Computed values

formula, symmetry, case, method, remark, result
β-Si3N4, "P63/m, No. 176", "interstitial Ir (Ir_i), total spin moment of 0 μB in the -1 charge state and 1 μB in the -2 charge state", r2SCAN, one charge is never the lowest (negative U); from an extrapolated curve; such values missed their lab check, "relaxation energy (charge -2, from the geometry of charge -1) 1.62 eV; Huang Rhys factor (charge -2, from the geometry of charge -1) 74"
4H-SiC, -, "native C interstitial (C_i), total spin moment of 1 μB in the -1 charge state and 0 μB in the -2 charge state", HSE06, such values missed their lab check, "relaxation energy (charge -1, from the geometry of charge -2) 0.46 eV; Huang Rhys factor (charge -1, from the geometry of charge -2) 7.7; effective phonon energy (charge -1, along the -1/-2 configuration coordinate) 54 meV; relaxation energy (charge -2, from the geometry of charge -1) 0.42 eV; Huang Rhys factor (charge -2, from the geometry of charge -1) 6.6; effective phonon energy (charge -2, along the -1/-2 configuration coordinate) 57 meV"
monoclinic HfO2, -, "Hg dopant on a Hf site (Hg_Hf), net spin moment: 1 μB for charge -3, 0 μB for charge -4, metastable defect configuration for charge -4", HSE06, one charge is never the lowest (negative U); such values missed their lab check, "relaxation energy (charge -3, from the geometry of charge -4) 1.95 eV; relaxation energy (charge -4, from the geometry of charge -3) 1.48 eV"
α-quartz SiO2, "P3221, No. 154", "Si monovacancy (V_Si), total spin moment of 0 μB in the -2 charge state and 1 μB in the -3 charge state", HISS, a lower electronic state was found; an unsure charge correction; from an extrapolated curve; such values missed their lab check, "relaxation energy (charge -3, from the geometry of charge -2) 4.86 eV"
InGaZnO4, P2/m, "Al on Ga's site next to a vacancy of O, with its cations ordered, on the O site with 1 Ga + 3 In neighbours at a mean 2.15 Å, net spin 1 μB at charge +1 and 0 μB at charge 0, in a metastable form at charge 0", HSE06, one charge is never the lowest (negative U); the pair isn't bound at some charges; from an extrapolated curve; such values missed their lab check, "relaxation energy (charge 0, from the geometry of charge +1) 0.71 eV; Huang Rhys factor (charge 0, from the geometry of charge +1) 27"
wurtzite GaN, "P63mc, No. 186", "vacancy-F pair (V_Ga–F_N), total spin moment of 1 μB in the +2 charge state and 2 μB in the +1 charge state", HSE06, the spin is unsure; may be a broken-symmetry spin state; such values missed their lab check, "relaxation energy (charge +2, from the geometry of charge +1) 0.61 eV; Huang Rhys factor (charge +2, from the geometry of charge +1) 16; effective phonon energy (charge +2, along the +2/+1 configuration coordinate) 33 meV; relaxation energy (charge +1, from the geometry of charge +2) 0.47 eV; Huang Rhys factor (charge +1, from the geometry of charge +2) 12; effective phonon energy (charge +1, along the +2/+1 configuration coordinate) 31 meV"
corundum (Al2O3), -, "interstitial Co (Co_i), total spin moment of 2 μB in the +1 charge state and 1 μB in the 0 charge state", r2SCAN, one charge is never the lowest (negative U); such values missed their lab check, "relaxation energy (charge +1, from the geometry of charge 0) 2.65 eV; Huang Rhys factor (charge +1, from the geometry of charge 0) 72; effective phonon energy (charge +1, along the +1/0 configuration coordinate) 33 meV; effective phonon energy (charge 0, along the +1/0 configuration coordinate) 30 meV; emission width at 0 K (hole capture at charge 0) 0.70 eV"
β-Ga2O3, C2/m, "C on O's site, on the O site with 3 Ga neighbours at a mean 1.87 Å, net spin 1 μB at charge +1 and 0 μB at charge 0", HISS, one charge is never the lowest (negative U); such values missed their lab check, "relaxation energy (charge +1, from the geometry of charge 0) 1.44 eV; Huang Rhys factor (charge +1, from the geometry of charge 0) 34; effective phonon energy (charge +1, along the +1/0 configuration coordinate) 38 meV; relaxation energy (charge 0, from the geometry of charge +1) 1.69 eV; Huang Rhys factor (charge 0, from the geometry of charge +1) 35; effective phonon energy (charge 0, along the +1/0 configuration coordinate) 45 meV"
diamond cubic Si, -, "B–vacancy pair (V_Si–B_Si), total spin moment of 1 μB in the 0 charge state and 2 μB in the -1 charge state", HSE06, the spin is unsure; such values missed their lab check, "relaxation energy (charge 0, from the geometry of charge -1) 0.20 eV; Huang Rhys factor (charge 0, from the geometry of charge -1) 15; effective phonon energy (charge 0, along the 0/-1 configuration coordinate) 13 meV; relaxation energy (charge -1, from the geometry of charge 0) 0.26 eV; Huang Rhys factor (charge -1, from the geometry of charge 0) 17; effective phonon energy (charge -1, along the 0/-1 configuration coordinate) 15 meV"
zincblende SiGe, -, "vacancy-C pair (V_Si–C_Si), ordered alloy, total magnetic moment 1 μB for q = +1 and 0 μB for q = 0", DD-r2SCAN, the same atoms are lower as another defect; the spin is unsure; may be a broken-symmetry spin state; such values missed their lab check, "relaxation energy (charge +1, from the geometry of charge 0) 0.06 eV; Huang Rhys factor (charge +1, from the geometry of charge 0) 4.5; effective phonon energy (charge +1, along the +1/0 configuration coordinate) 14 meV; relaxation energy (charge 0, from the geometry of charge +1) 0.07 eV; Huang Rhys factor (charge 0, from the geometry of charge +1) 4.8; effective phonon energy (charge 0, along the +1/0 configuration coordinate) 15 meV"